formula	theory	result
Cu at the Al site of silica chabazite containing 0 Ge	PBE-D3	binding of CO2 37.4 kJ/mol; density 1.60 g/cm³; largest sphere that passes 3.2 Å
Mg(pyrazine)2SiF6 at +1.25% strain	r2SCAN-D4	binding of CO2 44.0 kJ/mol; binding of C2H2 48.4 kJ/mol
Cd(aminopyrazine)2SiF6 at −2% strain	r2SCAN-D4	binding of CO2 46.0 kJ/mol; binding of C2H2 53.9 kJ/mol; binding of Xe 30.3 kJ/mol
Mg(pyz)2(SiF6) under +2% strain	r2SCAN-D4	binding of CO2 42.9 kJ/mol; binding of C2H2 47.7 kJ/mol
Ni(pyz)2(ZrF6) under +0.6% strain	r2SCAN-D4	binding of CO2 68.3 kJ/mol; binding of C2H2 61.5 kJ/mol; binding of Xe 32.4 kJ/mol